Simulation summary

[CCSD(T)//ωB97X-D3(BJ)] the gas-phase dissociative electron attachment e⁻ + BCl3(OH2) → BCl3⁻ + H2O (remark: not checked against measurements): thermochemical threshold energy at 0 K = -0.31 eV
[B2GP-PLYP-D3(BJ)//ωB97X-D3(BJ)] polar dissociation of an isolated TeH(SiH3) molecule to Te(SiH3)⁺ and H⁻ by electron impact (remark: not checked against measurements): thermochemical threshold energy at 0 K = 10.58 eV
[ωB97M-V//ωB97X-D3(BJ)] gas-phase dissociative electron attachment e⁻ + GeCl3(SMe) → GeCl2(SMe) + Cl⁻ (remark: not checked against measurements): thermochemical threshold energy at 0 K = 0.21 eV
[PBE0-D3(BJ)//ωB97X-D3(BJ)] gas-phase dissociative electron attachment e⁻ + In(OMe)3 → In(OMe)2 + OCH3⁻ (remark: not checked against measurements): thermochemical threshold energy at 0 K = 1.19 eV
[CCSD(T)//ωB97X-D3(BJ)] electron-induced dipolar dissociation (DD) of an isolated Ru(PH3) molecule into [PH3]⁺ and Ru⁻ (remark: not checked against measurements; a species has a lower, rearranged form; an atom's spin-orbit lowering may be too small): thermochemical threshold energy at 0 K = 9.93 eV
[ωB97M-V//ωB97X-D3(BJ)] dissociative attachment process e + RhCl4 → Cl + RhCl3⁻ in the gas phase (remark: not checked against measurements; a ground state's spin is unsure): thermochemical threshold energy at 0 K = -2.48 eV
[ωB97M-V//ωB97X-D3(BJ)] gas-phase dissociative electron attachment e⁻ + AlMe2F → AlMe2⁻ + F (remark: not checked against measurements): thermochemical threshold energy at 0 K = 6.05 eV
[PBE0-D3(BJ)//ωB97X-D3(BJ)] the gas-phase dissociative electron attachment e⁻ + Nb(NtBu)F → Nb(NtBu)⁻ + F (remark: not checked against measurements): thermochemical threshold energy at 0 K = 5.10 eV
[PBE0-D3(BJ)//ωB97X-D3(BJ)] SnCl2(OH) + Cl⁻ channel of DEA to gaseous SnCl3(OH) (remark: not checked against measurements): thermochemical threshold energy at 0 K = 0.01 eV
[r2SCAN-D4//ωB97X-D3(BJ)] gas-phase ion-pair formation e⁻ + InBr3(PMe3) → InBr3⁻ + PMe3⁺ + e⁻ (remark: not checked against measurements): thermochemical threshold energy at 0 K = 6.46 eV
[PBE0-D3(BJ)//ωB97X-D3(BJ)] gas-phase dissociative ionization e⁻ + MoO2Cl(OMe) → MoO2(OMe)⁺ + Cl + 2 e⁻ (remark: not checked against measurements): thermochemical threshold energy at 0 K = 12.90 eV
[PBE0-D3(BJ)//ωB97X-D3(BJ)] gas-phase dissociative ionization e⁻ + SiMe(OH)2 → SiMe(OH) + OH⁺ + 2 e⁻ (remark: not checked against measurements): thermochemical threshold energy at 0 K = 16.92 eV